Computed values

* Sn_Zn defect near the interface between amorphous Al2O3 and the amorphous InGaZn4O7 beneath it, 5-coordinated site (all O) in amorphous InGaZn4O7, 3.7 Å away from interface 2: r2SCAN meta-GGA (remark: one site in one model; shallow levels aren't counted) charge state stable throughout the band gap of amorphous InGaZn4O7 2 e
* interstitial B near the interface of amorphous HfO2 on amorphous InGaZn4O7, 1.3 Å into the amorphous InGaZn4O7 from interface 2, bonded to 4 O at charge +3: HSE06 hybrid DFT (remark: one site in one model; shallow levels aren't counted; includes a wider rearrangement of the stack) charge state stable throughout the band gap of amorphous InGaZn4O7 3 e